DFT results

* Sn–O bond cleavage by H<sub>3</sub>PO<sub>4</sub> in the tin silicate cluster model Sn(OH)<sub>3</sub>-OSi(OH)<sub>3</sub> in aqueous solution, pathway with the entering group first bound to the metal, at 1 M etchant with 3 more explicit waters: r2SCAN-D4/SMD//B3LYP-D4 (remark: this method missed its lab check; includes the metal's uptake of water; the metal may hold too few waters; forms with a further bridge, which can be much lower, were left out) G<sub>rel</sub> of the reactant complex (RC) at 25 °C, with the infinitely separated reactants set to zero -36.0 kJ/mol, free energy of the Sn–O bond-forming transition state TS1 relative to the isolated reactants at 25 °C -15.9 kJ/mol, G<sub>rel</sub> of the 1st intermediate (intact bond, new metal-bound group other than H2O, T = 25 °C, referenced to separated reactants) -81.3 kJ/mol, Gibbs free energy of TS2 (2 H transfers) relative to the separated reactants at 25 °C -60.1 kJ/mol, free energy of intermediate 2, with the bond unbroken and a new non-aqua ligand on the metal centre, relative to the isolated reactants at 25 °C -59.0 kJ/mol, product-complex free energy at 25 °C, referenced to the free reactants -63.7 kJ/mol
* single CH<sub>4</sub> molecule on pristine free-standing 2D SiO<sub>2</sub> (hexagonal bilayer), TS geometry for crossing the membrane: r2SCAN+rVV10 max. atomic displacement (sheet) 0.17 Å, ΔE<sub>def</sub> of the membrane 0.36 eV, total magnetization 0.00 μ_B
* Si-O scission by HF with H<sub>3</sub>O⁺ (aqueous, HSQ cluster model SiH<sub>3</sub>-OSiH<sub>3</sub>), reactants plus 3 explicit H2O, preformed etchant complex conc. 1 M, associative mechanism: DLPNO-CCSD(T)/CBS//B3LYP-D4 plus ωB97M-V/SMD solvation (remark: this method missed its lab check) Gibbs free energy barrier at 25 °C (largest rise from the reactants or any preceding minimum) 62.2 kJ/mol, log10 of the Eyring rate constant per bond (s⁻¹) at 25 °C and 1 M preassociated etchant 1.9
* MgO in Fm-3m, C on O's site, charge +3, spin 1/2, about Cs symmetry, nucleus: O with 6 Mg at 1.90 to 2.20 Å, 3.09 Å from the atom with the most spin, mean of 2 alike: r2SCAN on HSE06 geometries (remark: this charge is never the stable one) e²qQ/h for ¹⁷O 0.69 MHz, net spin within the atom's Voronoi cell 0.008 electrons
* O interstitial in an electrode/dielectric/electrode stack of (001)-oriented monoclinic HfO<sub>2</sub> between TaC(001), 2.6 Å from the outermost atomic plane of the electrode at interface 1, 7.5×10¹³ cm⁻²: HSE (remark: one site in one model; the defect moves or rebonds away from this site; includes a wider rearrangement of the stack; not checked against measurements) E<sub>form</sub> (E<sub>F</sub> = electrode Fermi level, μ referenced to molecular O<sub>2</sub>) -3.62 eV
* GaP in F-43m, arsenic replacing phosphorus at the gallium core of the Lomer edge dislocation, Burgers vector 1/2⟨110⟩, line along ⟨110⟩, glide plane (001), core structure: 5/7 ring, one defect per 15.4 Å of line: HSE06 on r2SCAN geometries (remark: the same calculation in r2SCAN missed its lab check in Si; the crystal between the cell's cores is strongly sheared) dislocation binding energy for a Fermi level 0.5 eV above the valence band maximum, positive if attractive 0.40 eV, dislocation binding energy for a Fermi level 1.59 eV above the valence band maximum, positive if attractive 0.40 eV
* a free-standing (112) film of 2 cation layers cut from anatase (I41/amd) TiO2, bare: one-shot HSE06 on r2SCAN+rVV10 orbitals and geometries (remark: not checked against measurements; the film left that phase as it relaxed, and what it became depends on the search; these methods wrongly put other TiO2 phases below rutile) formation energy from the bulk rutile polymorph (P42/mnm) 458.9 meV per cation
* one Rh adatom on freestanding monolayer h-BN with a single V_B, in-plane lattice expanded by 6% biaxially: r2SCAN+rVV10 (remark: not checked against measurements; leaving the opening costs more) permeation barrier across the sheet, referenced to the landing site 1.11 eV
* CH<sub>3</sub>CHCH* → CH<sub>3</sub>CCH* + H* on Al/Ni-terminated NiAl(110): harmonic transition-state theory on RPBE//rev-vdW-DF2 log10 of the forward rate coefficient in s⁻¹ at 200 °C 5.4, log10 of the forward rate coefficient in s⁻¹ at 300 °C 6.7, log10 of the forward rate coefficient in s⁻¹ at 400 °C 7.6, log10 of the reverse rate constant in s⁻¹ at 300 °C, per site at unit coverages 3.8
* Ge(100)-(2×1) with every dimer capped by one OH and one H, the OH groups aligned on one side of the row, Hf atom (in Cl3Hf; bonded to 3 Cl, and to 2 O of the surface) of the adsorbed product of the step O-H* + HfCl4 → O-HfCl3* + HCl, surface coverage 0.78 nm⁻²: HSE06 ΔSCF on r2SCAN+rVV10 geometries (remark: its lab check passed, but had no case like this; its calibration, in a metal, may not carry over; the product may have lower forms; less sure, as electrons probably drifted into a level that the hole pulls down; less sure for a transition metal in a compound) Hf 4f7/2 binding energy (referenced to the vacuum level of the adsorbate-free surface, calibrated to one measured line) 21.41 eV
* glassy InGaZnO<sub>4</sub>, O atom (bonded to 3 In; 3.81 Å from the defect) at an O vacancy (charge 0; the missing O was bonded to 2 In and 1 Ga; nearest metals Ga at 1.7 Å, In at 1.9 Å, In at 2.7 Å, In at 3.5 Å and In at 3.6 Å): r²SCAN (remark: not checked against measurements; a learned potential made the glass; with the core hole its sign may differ) initial-state O 1s core-level binding energy shift relative to the O average in the defect-free film -0.55 eV, O 1s binding energy shift in the initial-state approximation, relative to the same atom without the defect -0.13 eV
* charge-compensated Mo-doped monoclinic HfO<sub>2</sub> (P21/c) with Mo on 12.5% of the metal sites and metal vacancies on 6.25% of the metal sites, zero pressure, one Hf<sub>26</sub>Mo<sub>4</sub>O<sub>64</sub> SQS: r2SCAN+rVV10 effective CN of Mo 4.5, average bond length of Mo 1.853 Å, effective CN of Hf 6.6, average bond length of Hf 2.118 Å, effective CN of O 2.9, average bond length of O 2.067 Å
* 5-layer stack of BN in Ab Bc Ab Ba Cb stacking, stacking order: bottom → top, anions: uppercase: LDA (remark: not checked against measurements) valence band edge E<sub>v</sub> relative to the vacuum above the top surface -6.137 eV, conduction band edge with respect to the vacuum level above the slab -2.150 eV
* cubic Y<sub>2</sub>O<sub>3</sub> in Ia-3, native oxygen interstitial, charge +1, spin 1/2, about C1 symmetry, nucleus: O with 1 O at 1.32 Å and 3 Y at 2.31 to 2.60 Å, 1.32 Å from the atom with the most spin: PBEsol on HSE06 geometries a<sub>iso</sub>(¹⁷O) -12.1 MHz, ¹⁷O axial hyperfine parameter b with A∥ = a + 2b -56.2 MHz, net spin within the atom's Voronoi cell 0.330 electrons
* dissociative electron attachment to gas-phase FCO yielding F⁻ and CO: r2SCAN-D4//ωB97X-D3(BJ) (remark: not checked against measurements) thermochemical threshold at 0 K -1.35 eV
* reaction AlCpCl2* → AlCpCl* + Cl* on Al-terminated γ-TiAl(110): r2SCAN+rVV10//rev-vdW-DF2 (remark: this method puts whole depositions too far uphill; the slab's lower magnetic state isn't used) reaction energy relative to isolated adsorbed species, without coadsorbate interactions 0.19 eV
* monoclinic Ga<sub>2</sub>O<sub>3</sub>, gold substituting for gallium, octahedrally coordinated Ga site, q = +2, defect density 1e20 cm⁻³, without phonon-carrier scattering, orientation-averaged: HSE06 (partly with r2SCAN force constants) + T-matrix and Boltzmann transport (remark: the same calculation in r2SCAN missed its lab check on dopants that give free carriers; the defect's scattering is probably a little low; probably a little high, from the phonon mesh) reduction in lattice thermal conductivity at 300 K 14 %, Δ(1/κ) at 300 K 10 m K/kW
* beta-Si3N4 in P63/m, Al on Si's site next to a vacancy of N, charge +1, spin 1/2, on the N site with 3 Si at a mean 1.73 Å, about Cs symmetry, nucleus: Si with 4 N at 1.72 to 1.76 Å, 2.97 Å from the atom with the most spin, mean of 2 alike: DD-PBE0 on HSE06 geometries (remark: this charge is never the stable one; the isotropic part lacks core polarization) ²⁹Si a<sub>iso</sub> -6.88 MHz, anisotropic HF interaction constant b for ²⁹Si (defined by A∥ = a + 2b) -0.46 MHz
* gas-phase dissociative ionization e⁻ + TiCpBr → TiCp⁺ + Br + 2 e⁻: PBE0-D3(BJ)//ωB97X-D3(BJ) (remark: not checked against measurements) thermochemical threshold at 0 K 10.34 eV
* CF<sub>3</sub>C(O)CO* → CC(CF<sub>3</sub>)O* + O* on Rh(211): optB88-vdW//rev-vdW-DF2 (remark: not checked against measurements) reaction energy relative to isolated adsorbed species, without coadsorbate interactions -0.45 eV
* hydroxylated wurtzite ZnO(0001), with 5.6 bridging OH per nm², etch step *Zn + *OH + HBr(g) → *Zn-Br + H2O(g) (HBr turning OH into H2O), simulation box with 1.08 nm² in-plane area: r2SCAN+rVV10 (remark: not checked against measurements; no saddle was found; the polar slab has an unscreened field) activation energy barrier with the start of the path taken as zero 0.00 eV
* tetragonal (P42/nmc) Hf<sub>0.5</sub>Zr<sub>0.5</sub>O<sub>2</sub>:Gd with Gd at a cation-site fraction of 12.5% and compensating V_O at an O-site fraction of 3.12%, epitaxially strained to the (001) plane of the polar phase at 0% biaxial strain, in its own lowest-energy orientation, single Hf<sub>14</sub>Zr<sub>14</sub>Gd<sub>4</sub>O<sub>62</sub> SQS: LDA (remark: the same calculation in r2SCAN+rVV10 missed its lab check; the tetragonal cell is distorted, and is tetragonal only on average) orientationally averaged static dielectric constant, clamped cell 29.4, clamped static out-of-plane κ for a fourfold axis lying in the film plane 28.5, smallest principal component of the clamped static dielectric tensor 26.9, intermediate principal component of the static permittivity tensor (clamped) 29.6, largest principal static ε<sub>r</sub> at constant strain 31.8
* gas-phase reaction RuCp2 + H2O → RuCp(OH) + CpH: transition-state theory on CCSD(T)//PBE0-D3(BJ) (remark: not checked against measurements; the saddle lies below the separated products; the barrier from the reactants' complex may be much higher) log10(k′/s⁻¹), with k′ the pseudo-first-order rate constant at 100 Pa co-reactant and 200 °C -21.2, log10(k′/s⁻¹), with k′ the pseudo-first-order rate constant at 100 Pa co-reactant and 300 °C -16.8, log10(k′/s⁻¹), with k′ the pseudo-first-order rate constant at 100 Pa co-reactant and 400 °C -13.7
* Ga_Ir in IrSi(011) (Si-terminated, site depth 0.6 Å), indexed with b < a < c, Ga off-site after relaxation: r2SCAN+rVV10 on rescaled rev-vdW-DF2 geometries (remark: the same calculation in rev-vdW-DF2 missed its lab check on pure metals) energy change on replacing one iridium atom with gallium drawn from gaseous GaH<sub>3</sub> less 3/2 H<sub>2</sub>, the removed atom going to solid iridium -0.88 eV